Computed values

## InGaZnO₄ quenched into the amorphous state at 3 K ps⁻¹, O atom (bonded to 1 In, 1 Ga and 1 Zn; 2.62 Å from the defect) at an O vacancy (charge +2; the missing O was bonded to 3 In; nearest metals In at 2.3 Å, In at 2.6 Å, In at 2.7 Å, Ga at 2.8 Å and Ga at 3.1 Å)
r2SCAN results
remark: such values missed their lab check; a learned potential made the glass
oxygen-17 quadrupolar coupling C_Q: 4.59 MHz
quadrupolar asymmetry parameter η_Q: 0.09